Simulation summary

Task: estimate the DFT-PBE result for Cs2S3 in Cmc21 (lattice fixed to that of Cs2Se3).
Answer: electron effective mass 0.78 m_e